DFT results

| formula | symmetry | theory | result |
|---|---|---|---|
| Mg$_4$SSe$_2$Te | R3m | PET-OMat-S (machine-learned potential) | elastic constant C$_{44}$ 12.81 GPa; polycrystalline Poisson's ratio ν (Hill average) 0.340; isotropic aggregate V$_P$ 4.486 km/s; polycrystalline transverse sound velocity 2.209 km/s; θ$_D$ from elastic constants 244.1 K |
| MgHg$_2$Te$_3$ | I-4m2 | DFT-PBEsol | elastic constant C$_{44}$ 17.76 GPa; polycrystalline Poisson's ratio ν (Hill average) 0.353; isotropic aggregate V$_P$ 2.946 km/s; polycrystalline transverse sound velocity 1.406 km/s; θ$_D$ from elastic constants 145.2 K |
| Hg$_2$Zn$_5$S$_4$Se$_3$ | R3m | Stillinger-Weber (force field) | elastic constant C$_{44}$ 26.44 GPa; polycrystalline Poisson's ratio ν (Hill average) 0.334; isotropic aggregate V$_P$ 4.415 km/s; polycrystalline transverse sound velocity 2.202 km/s; θ$_D$ from elastic constants 260.4 K |
| MgAg$_2$Se$_4$ | I4$_1$/a | DFT-HSE06 | elastic constant C$_{44}$ 16.47 GPa; highest Γ-point phonon frequency of the simulation cell 242.8 1/cm; polycrystalline Poisson's ratio ν (Hill average) 0.365; isotropic aggregate V$_P$ 3.446 km/s; polycrystalline transverse sound velocity 1.590 km/s; θ$_D$ from elastic constants 188.8 K |
| H$_6$S$_2$IBr | R3m | rVV10 | elastic constant C$_{44}$ 11.58 GPa; highest Γ-point phonon frequency of the simulation cell 2170 1/cm; ΔH$_{mix}$ relative to H$_3$SBr (R3m) and H$_3$SI (R3m) 3.067 meV per atom; polycrystalline Poisson's ratio ν (Hill average) 0.281 |
| Sr$_2$CdO$_3$ | P-3m1 | PET-OMAD-S (machine-learned potential) | elastic constant C$_{44}$ 48.92 GPa; polycrystalline Poisson's ratio ν (Hill average) 0.311; isotropic aggregate V$_P$ 5.291 km/s; polycrystalline transverse sound velocity 2.769 km/s; θ$_D$ from elastic constants 371.5 K |
| IrAlO$_4$ | I4$_1$md | SevenNet-l3i5 (machine-learned potential) | elastic constant C$_{44}$ 119.0 GPa; polycrystalline Poisson's ratio ν (Hill average) 0.310; isotropic aggregate V$_P$ 7.014 km/s; polycrystalline transverse sound velocity 3.681 km/s; θ$_D$ from elastic constants 566.8 K |
| BaSrGa$_4$O$_8$ | P-31m | MACE-MPA-0 (machine-learned potential) | elastic constant C$_{44}$ 37.58 GPa; polycrystalline Poisson's ratio ν (Hill average) 0.320; isotropic aggregate V$_P$ 5.218 km/s; polycrystalline transverse sound velocity 2.686 km/s; θ$_D$ from elastic constants 361.8 K |
| LuYPd4Al2 | P-6m2 | PET-OMat-S (machine-learned potential) | elastic constant C$_{44}$ 37.63 GPa; polycrystalline Poisson's ratio ν (Hill average) 0.332; isotropic aggregate V$_P$ 4.376 km/s; polycrystalline transverse sound velocity 2.197 km/s; θ$_D$ from elastic constants 276.4 K |
| ZrVP | I4/mmm | SevenNet-l3i5 (machine-learned potential) | elastic constant C$_{44}$ 75.80 GPa; polycrystalline Poisson's ratio ν (Hill average) 0.324 |
| Ga3Al3B2P8 | R3m | PET-MAD-S 1.6 (machine-learned potential) | elastic constant C$_{44}$ 53.64 GPa; polycrystalline Poisson's ratio ν (Hill average) 0.236; Vickers hardness H$_V$ from an empirical formula 9.039 GPa; isotropic aggregate V$_P$ 7.358 km/s; polycrystalline transverse sound velocity 4.324 km/s; θ$_D$ from elastic constants 543.1 K |
| ordered YGa$_{0.5}$Al$_{0.5}$ | Fm-3m | DFT-HSE06 | elastic constant C$_{44}$ 64.82 GPa; polycrystalline Poisson's ratio ν (Hill average) 0.253; isotropic aggregate V$_P$ 4.835 km/s; polycrystalline transverse sound velocity 2.780 km/s; θ$_D$ from elastic constants 323.0 K |